{"compound": "the transition state of the gas-phase ligand exchange Cu(dmap)2 + AlH3 → CuH(dmap) + AlH2(dmap)", "system": "doublet path; dmap: 1-dimethylamino-2-propoxide", "method": "ωB97X-D3(BJ)", "d(Al–O) of the forming bond [Å]": 1.79, "Mayer bond index for the forming Al-O bond": 0.79}